Task: estimate the HSE06 result for an ordinary C–C bond in the vicinity of the interface of SiO2 with the polar surfaces of 4H-SiC (model 4) (1.1 Å into the 4H-SiC from interface 1, the Si face, (0001), of 4H-SiC against SiO2, at a site bonded to 1 C + 3 Si) (remark: one site in one model; the defect moves or rebonds away from this site).
Answer: shortest distance across the site, C-C (charge state +2) 1.53 Å